Relaxed structures from a DFT study of the etch step (*N)(*O)2Si(NH2) + HF(g) → (*O)2SiF(NH2) + *NH (HF breaking the Si-N back bond, with a neighbouring group of the surface as the proton's relay) on amorphous Si2N2O with 1.7 NH2, 3.4 OH and 3.4 NH per nm²

They can include metastable forms, forms that only their symmetry keeps from distorting, and reference structures, such as a clean host or a free molecule. Many lattices were held, and may come from another functional. Learned potentials proposed many of the starting structures, and made any amorphous part.

A slab (1 F, 25 H, 38 N, 18 O and 35 Si atoms), relaxed in r2SCAN+rVV10 with the first 43 atoms held:
117
Lattice="10.922 0 0 0.0679 10.7905 0 0 0 25" pbc="T T F"
H 0.708 9.594 6
H 10.115 7.177 6.79
N 0.896 10.101 6.853
H 7.609 5.787 6.981
H 4.85 7.588 7.139
H 3.106 3.447 7.18
H 0.412 4.178 7.151
H 6.426 8.573 7.28
H 3.903 5.499 7.486
H 7.761 3.693 7.649
O 9.733 1.228 7.785
H 4.053 0.94 7.923
N 7.094 8.241 7.956
Si 10.594 10.637 7.956
N 2.712 3.195 8.079
Si 4.576 6.609 8.206
Si 7.427 6.565 8.23
Si 10.137 7.73 8.165
N 9.49 9.339 8.226
N 7.232 0.273 8.261
Si 1.631 9.395 8.302
H 3.095 9.39 8.338
N 7.762 3.069 8.437
Si 1.142 3.917 8.402
H 6.286 0.528 8.525
Si 8.35 1.501 8.583
N 0.922 7.84 8.628
Si 3.59 1.934 8.909
Si 7.85 9.495 8.861
N 6.018 6.035 9.082
N 8.939 6.819 9.06
N 0.775 10.541 9.269
N 3.588 7.161 9.469
O 0.424 2.97 9.571
N 1.164 5.246 9.554
Si 1.85 6.815 9.665
O 4.874 2.335 9.835
O 2.588 1.441 10.069
Si 8.107 3.356 10.133
N 8.503 1.684 10.305
N 9.365 4.446 10.44
Si 9.002 6.091 10.548
Si 0.161 4.258 10.594
Si 1.459 0.439 10.607
N 7.655 9.661 10.608
Si 6.162 5.463 10.727
N 6.686 3.829 10.953
Si 3.834 7.163 11.186
Si 7.769 0.539 11.251
Si 5.564 2.571 11.295
O 10.339 6.591 11.297
N 2.103 7.245 11.348
O 2.455 10.03 11.262
N 7.521 6.308 11.386
O 4.789 5.871 11.494
N 0.422 1.032 11.879
N 6.276 1.118 11.959
N 0.136 9.097 12.042
O 4.401 8.356 12.135
Si 1.807 8.775 12.055
O 4.615 3.344 12.342
N 0.396 4.003 12.337
Si 7.96 9.219 12.316
Si 10.426 7.64 12.546
N 8.803 10.734 12.532
Si 10.469 10.597 12.666
Si 0.834 2.395 12.874
Si 7.992 6.433 13.027
N 8.827 7.923 12.959
N 2.459 2.2 13.278
Si 5.925 0.206 13.437
N 6.628 9.355 13.397
Si 3.674 3.352 13.632
Si 3.992 8.984 13.64
Si 10.731 5.081 13.712
N 0.364 6.744 13.704
N 2.315 8.677 13.704
N 4.321 10.689 13.706
N 8.969 5.186 13.787
O 3.172 4.792 14.156
O 0.03 2.085 14.306
N 6.851 6.503 14.273
O 10.738 10.418 14.285
Si 3.239 1.096 14.39
O 6.665 0.99 14.667
Si 6.443 8.142 14.693
Si 1.386 7.674 14.769
N 4.324 2.373 14.899
O 6.72 3.822 14.924
Si 7.687 5.143 15.012
N 4.774 8.25 14.956
H 9.098 2.287 15.222
N 0.583 4.554 15.153
Si 0.382 0.77 15.253
H 4.258 7.489 15.397
N 2.062 0.582 15.496
H 0.302 3.645 15.493
Si 2.208 5.008 15.481
Si 6.859 2.315 15.564
H 10.752 9.034 15.588
H 4.213 2.734 15.839
N 2.36 6.672 15.774
O 0.533 8.461 15.921
O 7.393 8.499 15.978
N 8.515 2.214 16.057
H 7.411 9.424 16.242
H 2.362 10.652 16.171
H 8.768 3.019 16.631
N 8.256 5.299 16.605
O 10.631 0.803 16.709
H 9.685 1.121 16.685
H 2.192 6.917 16.746
O 2.764 4.175 16.774
H 8.857 6.093 16.793
F 6.077 2.257 16.952
H 2.239 3.445 17.114
H 7.585 5.197 17.356
